Computed values

Within r2SCAN, a neutral Ge monovacancy (VGe) (site 1 of 2) in alpha-Ge3N4 (nitrogen-rich, 28 atoms/cell) is found to have a defect formation energy of 9.04 eV.

Within r2SCAN+D3(BJ), BiSb5Te9 (Cm) is found to have a volume of 33.1 Å³/atom.

HfZrW3Ti3Si8 (Pmm2, orthorhombic) was studied in WC (remark: doubtful: it includes the strain energy of another functional's geometry), where its heat of formation equals -0.36 eV atom⁻¹.

A slab model of the (110) surface of barium telluride BaTe (approx. thickness 10 Å, Ca instead of the outermost Ba) was studied in HSE06@PBE, where its ionization energy equals 5.10 eV.